Simulation summary

hafnium diboride (HfB₂) [P6/mmm], W interstitial migration
functional: DFT-r2SCAN
remark: not checked against measurements; may not be converged with the cell's size; a lower path may be missing
formation energy of the highest transition state for W migration, referenced to bulk W: 16.20 eV

tantalum metal (Ta) [P4₂/mnm], Pd interstitial migration
functional: PBEsol on r2SCAN geometries
remark: not checked against measurements
formation energy of the highest transition state for Pd migration, referenced to bulk Pd: 3.55 eV